compound  system  functional  d_min(Mo_ads-Mo_surf) [Å]  shortest Br–Mo bond length between adsorbate and surface [Å]  shortest O–Mo bond length between adsorbate and surface [Å]  longest Mo-Br bond length in the adsorbate [Å]  longest Mo-O bond length in the adsorbate [Å]
MoO2Br2 adsorbed on CH3-precovered Mo(110) with 7.1 CH3 per nm²  periodic surface cell of 1.12 square nanometres  rev-vdW-DF2  2.40  2.71  2.04  2.55  2.48